When an O atom (bonded to 4 Ga; 3.33 Å from the defect) at interstitial H (charge -1; as H on metal; nearest metals Ga at 1.6 Å, Ga at 2.8 Å, Ga at 2.9 Å, Ga at 3.0 Å and Ga at 3.2 Å) in am-Ga₂O₃ is calculated with HSE06 on r²SCAN geometries (remark: such values missed their lab check; a learned potential made the glass; usually not the lowest form at this charge), the ¹⁷O quadrupole coupling C_Q (eQV_zz/h) is 3.01 MHz.
When an O atom (bonded to 1 Ga and 3 Zn; 3.43 Å from the defect) at interstitial H (charge +1; as a hydroxyl; nearest metals Zn at 2.4 Å, Zn at 2.5 Å, Zn at 2.6 Å, Zn at 2.8 Å and Zn at 2.8 Å) in a-GaZnO (Ga:Zn = 1:5) is calculated with LAK on r²SCAN geometries (remark: such values missed their lab check; a learned potential made the glass), the ¹⁷O quadrupole coupling C_Q (eQV_zz/h) is -3.74 MHz.
When an O atom (bonded to 4 In; 2.90 Å from the defect) at an O vacancy (charge 0; the missing O was bonded to 3 In and 1 Ga; nearest metals Ga at 1.7 Å, In at 1.9 Å, In at 2.4 Å, In at 2.9 Å and In at 3.5 Å) in amorphous phase of In-Ga-Zn-O with 10:1:1 cation stoichiometry is calculated with r²SCAN (remark: such values missed their lab check; a learned potential made the glass), the ¹⁷O quadrupole coupling C_Q (eQV_zz/h) is 2.21 MHz and the electric field gradient asymmetry parameter is 0.45.
We ran r²SCAN with semicore states on an O atom (bonded to 2 In and 2 Ga at 1.94 to 2.37 Å) in a-InGaO (In:Ga = 3:1) (pristine structure from quench run 8) (remark: such values missed their lab check; a learned potential made the glass) and found that its ¹⁷O quadrupole coupling C_Q (eQV_zz/h) is -3.34 MHz.
We ran r²SCAN with semicore states on an O atom (bonded to 2 In, 1 Ga and 1 Zn at 1.97 to 2.21 Å) in amorphous phase of In-Ga-Zn-O with 3:1:1 cation stoichiometry (pristine structure from quench run 8) (remark: such values missed their lab check; a learned potential made the glass) and found that its ¹⁷O quadrupole coupling C_Q (eQV_zz/h) is -2.34 MHz.
We ran r²SCAN on an O atom (bonded to 2 In and 2 Zn; 2.13 Å from the defect) at interstitial H (charge +1; as a hydroxyl; nearest metals Zn at 2.4 Å, In at 2.6 Å, Zn at 2.8 Å, In at 2.9 Å and In at 2.9 Å) in a-InZnO (In:Zn = 2:1) (remark: such values missed their lab check; a learned potential made the glass) and found that its ¹⁷O quadrupole coupling C_Q (eQV_zz/h) is 3.69 MHz and its electric field gradient asymmetry parameter is 0.71.
We ran r²SCAN on an O atom (bonded to 1 Ga and 3 Zn; 3.26 Å from the defect) at interstitial H (charge -1; as H on metal; nearest metals Zn at 1.6 Å, Ga at 2.9 Å, Zn at 3.0 Å, Zn at 3.2 Å and Ga at 3.4 Å) in a-GaZnO (Ga:Zn = 1:2) (remark: such values missed their lab check; a learned potential made the glass; usually not the lowest form at this charge) and found that its ¹⁷O quadrupole coupling C_Q (eQV_zz/h) is 3.09 MHz and its electric field gradient asymmetry parameter is 0.26.
When an O atom (bonded to 2 Ga and 1 Zn at 1.84 to 1.98 Å) in amorphous phase of In-Ga-Zn-O with 1:3:2 cation stoichiometry (pristine structure from quench run 6) is calculated with r²SCAN with semicore states (remark: such values missed their lab check; a learned potential made the glass), the ¹⁷O quadrupole coupling C_Q (eQV_zz/h) is 4.54 MHz.
When an O atom (bonded to 1 In, 1 Ga and 2 Zn; 2.51 Å from the defect) at an O vacancy holding one H (charge -1; as H on metal; the missing O was bonded to 1 In, 1 Ga and 2 Zn; nearest metals Zn at 1.6 Å, Zn at 1.8 Å, Ga at 2.2 Å, In at 2.3 Å and Zn at 2.6 Å) in amorphous phase of In-Ga-Zn-O with 1:3:6 cation stoichiometry is calculated with LAK on r²SCAN geometries (remark: such values missed their lab check; a learned potential made the glass; it may ionize in a larger cell; metals trap two of the electrons, and in HSE06 such forms are almost never as stable as charge +1), the ¹⁷O quadrupole coupling C_Q (eQV_zz/h) is 2.62 MHz.
When an O atom (bonded to 3 Ga; 2.60 Å from the defect) at interstitial H (charge +1; as a hydroxyl; nearest metals Ga at 2.5 Å, Ga at 2.6 Å, Ga at 2.6 Å, Ga at 3.1 Å and Ga at 3.2 Å) in amorphous phase of In-Ga-Zn-O with 1:4:1 cation stoichiometry is calculated with LAK on r²SCAN geometries (remark: such values missed their lab check; a learned potential made the glass), the ¹⁷O quadrupole coupling C_Q (eQV_zz/h) is 5.87 MHz.
When an O atom (bonded to 2 In and 1 Ga; 2.94 Å from the defect) at an O vacancy holding one H (charge +1; as H on metal; the missing O was bonded to 4 In; nearest metals In at 2.1 Å, In at 2.1 Å, In at 2.4 Å, In at 2.5 Å and Ga at 3.4 Å) in amorphous In-Ga oxide (In:Ga = 2:1) is calculated with LAK on r²SCAN geometries (remark: such values missed their lab check; a learned potential made the glass), the ¹⁷O quadrupole coupling C_Q (eQV_zz/h) is 3.86 MHz.
We ran r²SCAN with semicore states on an O atom (bonded to 1 In, 2 Ga and 1 Zn at 1.95 to 2.28 Å) in amorphous phase of In-Ga-Zn-O with 2:3:1 cation stoichiometry (pristine structure from quench run 4) (remark: such values missed their lab check; a learned potential made the glass) and found that its ¹⁷O quadrupole coupling C_Q (eQV_zz/h) is -1.80 MHz.
We ran LAK on r²SCAN geometries on an O atom (bonded to 1 Ga and 2 Zn; 2.95 Å from the defect) at an O vacancy (charge 0; the missing O was bonded to 1 Ga and 2 Zn; nearest metals Ga at 1.5 Å, Zn at 1.6 Å, Zn at 1.7 Å, Zn at 3.5 Å and Zn at 3.6 Å) in a-GaZnO (Ga:Zn = 1:1) (remark: such values missed their lab check; a learned potential made the glass) and found that its ¹⁷O quadrupole coupling C_Q (eQV_zz/h) is 5.01 MHz.
We ran LAK on r²SCAN geometries on an O atom (bonded to 4 In at 2.23 to 2.31 Å) in amorphous In-Ga-Zn oxide (In:Ga:Zn = 4:1:1) (defect-free, quenched sample 7) (remark: such values missed their lab check; a learned potential made the glass) and found that its ¹⁷O quadrupole coupling C_Q (eQV_zz/h) is -1.85 MHz.
We ran HSE06 on r²SCAN geometries on an O atom (bonded to 3 Ga; 3.07 Å from the defect) at an O vacancy holding one H (charge -1; as H on metal; the missing O was bonded to 3 Ga; nearest metals Ga at 1.5 Å, Ga at 1.5 Å, Ga at 1.8 Å, Ga at 3.3 Å and Ga at 3.5 Å) in a-GaZnO (Ga:Zn = 5:1) (remark: such values missed their lab check; a learned potential made the glass; metals trap two of the electrons) and found that its ¹⁷O quadrupole coupling C_Q (eQV_zz/h) is 5.88 MHz.
When an O atom (bonded to 3 Ga; 3.41 Å from the defect) at an O vacancy (charge 0; the missing O was bonded to 3 Ga; nearest metals Ga at 1.4 Å, Ga at 1.7 Å, Ga at 2.8 Å, Ga at 3.1 Å and Ga at 3.3 Å) in a-InGaO (In:Ga = 1:5) is calculated with r²SCAN (remark: such values missed their lab check; a learned potential made the glass; includes a lasting rearrangement of the glass), the ¹⁷O quadrupole coupling C_Q (eQV_zz/h) is 3.37 MHz and the electric field gradient asymmetry parameter is 0.59.